Computed values

At the DFT-LDA level, Ni2InSnBi2 in P4_2/mcm, #132 (remark: doubtful: it includes the strain energy of another functional's geometry) shows a mixing energy relative to Ni2InSn3 and Ni2InBi3 in the P42/mcm structure of 23.61 meV per atom.